| formula | space group | theory | remark | ω_max(Γ) [cm-1] |
|---|---|---|---|---|
| tetragonal Au1 Na1 Se1 | P4/nmm, tetragonal | r2SCAN+rVV10 | without LO-TO splitting | 180 |